Computed values

LuNi (Cmcm, No. 63) by r2SCAN, from the Fermi surface -> mean plasma frequency 4.69 eV
Ta2Co3Be (P63/mmc, No. 194) by r2SCAN, from the Fermi surface -> mean plasma frequency 2.58 eV
AuBe5-type ZrNi5 (F-43m, No. 216) by r2SCAN, from the Fermi surface -> mean plasma frequency 2.67 eV
MnFe3Co4 (Im-3m, No. 229) by r2SCAN, from the Fermi surface -> mean plasma frequency 5.55 eV
Fe4Co3Pt (R-3m, No. 166) by r2SCAN, from the Fermi surface -> mean plasma frequency 6.37 eV
B2 HfNi (Pm-3m) by r2SCAN, from the Fermi surface -> mean plasma frequency 6.04 eV
ScNiAl (Cmcm, No. 63) by r2SCAN, from the Fermi surface -> mean plasma frequency 3.83 eV
Fe5Al6 (Immm, No. 71) by r2SCAN, from the Fermi surface -> mean plasma frequency 2.20 eV
LaNi2Ir3 (Amm2) by r2SCAN, from the Fermi surface -> mean plasma frequency 3.71 eV
Ta2MnCo3 (R-3m) by r2SCAN, from the Fermi surface -> mean plasma frequency 2.84 eV
UNi5 (F-43m) by r2SCAN, from the Fermi surface -> mean plasma frequency 1.83 eV
L12 cerium trialuminide by r2SCAN, from the Fermi surface -> mean plasma frequency 4.37 eV [experiment: CeAl3 (phase not stated): plasma energy = 4 eV (10 K, Drude, unrenormalised, above coherence temperature, optical conductivity)]
TaNi (Cmcm, No. 63) by r2SCAN, from the Fermi surface -> mean plasma frequency 3.61 eV
YPtAl (Pnma, No. 62) by r2SCAN, from the Fermi surface -> mean plasma frequency 3.56 eV
Hf2GaAl (C2/m, No. 12) by r2SCAN, from the Fermi surface -> mean plasma frequency 3.09 eV
B2 ScRh (Pm-3m) by r2SCAN, from the Fermi surface -> mean plasma frequency 4.55 eV